We ran PET-OMat-S (machine-learned potential) on CdCu₃SnSiO₈ in R3m and found that its mean atomic volume is 12 A^3/atom.

We ran PBEsol on ordered AlAs₀.₂₅P₀.₇₅ in P4̄3m (+1.5% biaxial strain in the (111) plane) and found that its lowest zone-centre optic mode frequency (negative when imaginary) is 116.8 1/cm.

When NbTiSi₄ in C2/m (+0.75% biaxial strain in the (001) plane) is calculated with r2SCAN, the maximum first-shell bond length around silicon is 2.867 Å and the strain component in the direction normal to (001) is -0.464 %.

We ran PBE on ordered Mg₀.₅Zn₀.₅O in P3m1 (+2% biaxial strain in the (10-10) plane, other dimensions held) and found that its conduction-band effective mass is 0.24 m₀.